DFT results

## c-In₂O₃, Ge_{In}-Zn_{In}, charge +1, spin 1/2, on the In site with 6 O at a mean 2.18 Å and the In site with 6 O at a mean 2.19 Å, about C1 symmetry, nucleus: In with 6 O at 2.11 to 2.43 Å, 2.43 Å from the atom with the most spin
DD-PBE0 on HSE06 geometries results
remark: a lower, rearranged state exists; the isotropic part lacks core polarization
Fermi contact hyperfine parameter a of ¹¹⁵In: -206 MHz
¹¹⁵In anisotropic HF coupling A_aniso (A∥ = A_iso + 2A_aniso): 2.42 MHz

## zinc-blende InP (F-43m), S on P's site next to a vacancy of P, charge +1, spin 1/2, about C1 symmetry, nucleus: In with 3 P at 2.56 to 2.62 Å and 1 In at 3.23 Å, 4.08 Å from the atom with the most spin
r2SCAN on HSE06 geometries results
remark: this charge is never the stable one; the isotropic part lacks core polarization; in a test radical the isotropic part was over 25% off the all-electron value
Fermi contact hyperfine parameter a of ¹¹⁵In: 1016 MHz
¹¹⁵In anisotropic HF coupling A_aniso (A∥ = A_iso + 2A_aniso): 40.3 MHz

## InGaZnO₄ (P2/m), Mg_{Zn}-W_{In}, Ga and Zn ordered in rows, charge +1, spin 1, on the In site with 6 O at a mean 2.19 Å, about C1 symmetry, nucleus: In with 6 O at 2.14 to 2.23 Å, 3.34 Å from the atom with the most spin
r2SCAN on HSE06 geometries results
remark: sensitive to the k-mesh; the isotropic part lacks core polarization
Fermi contact hyperfine parameter a of ¹¹⁵In: 304 MHz
¹¹⁵In anisotropic HF coupling A_aniso (A∥ = A_iso + 2A_aniso): 2.60 MHz

## Si, C_{Si}-In_{Si}, charge 0, spin 1/2, about Cs symmetry, nucleus: In with 1 C at 2.31 Å and 3 Si at 2.56 to 2.61 Å, part of the defect, 2.61 Å from the atom with the most spin
r2SCAN on HSE06 geometries results
remark: the cell is far too small for this state; the isotropic part lacks core polarization; in a test radical the isotropic part was over 25% off the all-electron value
Fermi contact hyperfine parameter a of ¹¹⁵In: -59.9 MHz
¹¹⁵In anisotropic HF coupling A_aniso (A∥ = A_iso + 2A_aniso): 30.8 MHz

## monoclinic HfO2 (P21/c), In on Hf's site next to interstitial Cu, charge -1, spin 1/2, about C1 symmetry, nucleus: In with 7 O at 2.16 to 2.34 Å and 1 Cu at 2.58 Å, part of the defect, 2.58 Å from the atom with the most spin
r2SCAN on HSE06 geometries results
remark: this charge is never the stable one; the isotropic part lacks core polarization
Fermi contact hyperfine parameter a of ¹¹⁵In: 38.6 MHz
¹¹⁵In anisotropic HF coupling A_aniso (A∥ = A_iso + 2A_aniso): -0.55 MHz

## beta-Ga₂O₃, In_{Ga}-Oᵢ, charge -1, spin 1/2, on the Ga site with 6 O at a mean 2.00 Å, about C1 symmetry, nucleus: In with 7 O at 2.10 to 2.29 Å, part of the defect, 2.29 Å from the atom with the most spin
DFT-HSE06 results
remark: this charge is never the stable one; the isotropic part lacks core polarization
Fermi contact hyperfine parameter a of ¹¹⁵In: -162 MHz
¹¹⁵In anisotropic HF coupling A_aniso (A∥ = A_iso + 2A_aniso): -4.65 MHz